First-principles data

1. Hf8C5 (hafnium carbide) in R-3m, nitrogen substitutional on carbon (site 3 of 3), on 1 of 10 sublattice sites: PBEsol substitution energy -2.16 eV
2. Ti2PdZn intermetallic in P4mm: PET-OMat-S (machine-learned potential) formation energy -0.42 eV per atom
3. Ba3SrZr4O12 (barium strontium zirconium oxide) in Pm: SevenNet-l3i5 (machine-learned potential) shear modulus (Hill average) 77.70 GPa, Young's modulus (Hill average) 197.2 GPa, highest zone-centre vibration of the computed cell 776.5 cm⁻¹, energy of mixing from SrZrO3 and BaZrO3 in the Pnma structure 9.027 meV/atom, Poisson's ratio (Hill average) 0.269, longitudinal speed of sound in a polycrystal 6.514 km/s
4. In2SiGeO7 in Cm: HSE06 calculated band gap 4.49 eV
5. Sc2O3 (scandia) in C2/m, (100)-oriented surface, d_slab = 22.6 Å: PBEsol surface energy 1.05 J/m²
6. NbWSe4 (niobium tungsten selenide) in Cm, two-dimensional (2D) nanosheet, 1L: PBE density of states within about 0.2 eV of the Fermi level 0.583 states/eV per atom
7. Hf6ZrN7 (hafnium zirconium nitride) in C2/m, carbon substitutional on nitrogen (site 2 of 4), C doping level: 14.3%: PBE density of states within about 0.4 eV of the Fermi level 0.281 states/eV per atom
8. LiAg intermetallic, (110)-oriented slab, with a thickness of about 13 Å: PBE (remark: doubtful) density of states within about 0.2 eV of the Fermi level 0.320 states/eV per atom